crystal, space group, functional, result
Cl8K2NpSr, No. 10, r2SCAN+rVV10, site moments (Np) 2.91 μB
Cu2F8GaSr, No. 2, r2SCAN+U, site moments (Cu) 0.42 μB
F6Ni2Pd, No. 162, r2SCAN+U, site moments (Ni) 1.73 μB; site moments (Pd) -1.43 μB
Se4Te2VW2, No. 156, r2SCAN+rVV10, site moments (V) 1.03 μB
F5LiU, No. 88, r2SCAN+U, site moments (U) 1.69 μB
FeMn5V4, No. 123, r2SCAN, site moments (Fe) 3.03 μB
Br6In2NaU, No. 146, r2SCAN+U, site moments (U) 2.78 μB
CuAu2F8, P21/c, r2SCAN, site moments (Cu) 0.77 μB